First-principles data

At the PBEsol level, Mg2HgZn2Te5 in #160 (R3m ordered phase, 12% dissimilar pairs) (remark: doubtful: it includes the strain energy of another functional's geometry) shows a relative energy taking the R3m atomic ordering with 0% unlike-species pairs as zero of -0.078 meV atom⁻¹.